Computed values

| crystal | method | remark | result |
|---|---|---|---|
| InSb (111)A [F-43m] deposited on WS2 (0001) [P6_3/mmc] | r2SCAN+rVV10 with HSE06 band edges | - | valence band discontinuity ΔEv (positive if higher in InSb) 1.04 eV; conduction band discontinuity ΔEc (positive if higher in InSb) -0.374 eV |
| TaC (100) [Fm-3m]/MoTe2 (0001) [P6_3/mmc] stack | r2SCAN+rVV10 | - | shortest interatomic distance across the interface 3.07 angstrom; interface dipole potential -0.572 eV |
| amorphous SiO2/HfO2 with a mixed-oxide dipole layer (50% Nb, 50% Ti) | DFT-r2SCAN | a learned potential made the glass | gate threshold voltage shift -0.101 V; change in thickness on adding the layer 2.90 angstrom; per-cation energy referenced to the corresponding crystalline oxide 0.075 eV |
| KTbS2 (0001) [R-3m]/GaAs (111)A [F-43m] stack, fit 3 | r2SCAN+rVV10 | - | work of interfacial separation 0.335 J/m^2; shortest interatomic distance across the interface 3.30 angstrom; interface dipole potential -1.71 eV |
| LaTaO4 (001) [P2_1/c]/SiO2 (10-10) [P3_221] stack | r2SCAN+rVV10 | - | shortest interatomic distance across the interface 1.60 angstrom; interface dipole potential -3.42 eV |
| Fm-3m SrO(100) on P-4m2 Si3Ge(110) [diamond structure (100)] | r2SCAN+rVV10 | - | shortest interatomic distance across the interface 1.70 angstrom; interface dipole potential -2.71 eV |
| TiRu (100) [Pm-3m]/Ag2SiS3 (001) [P2_1/c] stack | r2SCAN+rVV10 | this method failed a lab check: work of separation | work of interfacial separation 2.32 J/m^2 |
| Mo3Ge (110) [Pm-3n]/Au (110) [Fm-3m] stack | r2SCAN+rVV10 | - | work of interfacial separation 4.19 J/m^2; shortest interatomic distance across the interface 2.66 angstrom; contact potential difference V_CPD -1.09 eV |